Calculated properties

Si₀.₅Ge₀.₅(100) with OH on each dimer's Si and H on its Ge, alternating sides along the row, recoil ejection of GeH from the surface, Ge at z_top − 2.09 Å (z_top = highest atom), GeH kicked as one unit along the outward normal, bonded to the surface via 2 Ge-Ge and 1 Ge-Si, A = 1.22 nm², T = 0 K by r²SCAN → pre-kick average length of its Ge-Ge surface bonds 2.45 angstrom, d(Ge–Si) for the bond to the surface before the kick 2.47 angstrom, Ge-H bond length within the group before the kick 1.55 angstrom, sum of Bader charges over the group's atoms prior to recoil -0.09 e